Simulation summary

Calculations on the AlGaSb₂(001)/Nb interface with r²SCAN with HSE06 band edges (remark: this method failed a lab check: a barrier's change between two contacts on one III–V crystal; this method failed a lab check: a barrier's change between two nitrides or other such compounds on Si or Ge) yield a Φ_Bn of 0.602 eV and a Φ_Bp of 0.246 eV. Calculations on a Pnma YCuS₂(100)/I4̄2d CuInS₂(101) junction with r²SCAN+rVV10 yield an interfacial work of separation of 0.888 J m⁻², a minimum interfacial distance of 2.47 angstrom and an interfacial dipole shift of -0.316 eV. Calculations on the C222₁ BaNb₂O₆(021)/Pbca PdS₂(001) interface with r²SCAN+rVV10 with HSE06 band edges yield a valence band offset ΔE_v (positive if lower in the substrate) of -2.16 eV and a conduction band offset ΔE_c (positive if lower in the substrate) of 1.27 eV. Calculations on a Pm3̄m ScPt₃(100)/Pm3̄m PbTiO₃(100) junction with r²SCAN+rVV10 (remark: this method failed a lab check: work of separation) yield an interfacial work of separation of 2.36 J m⁻².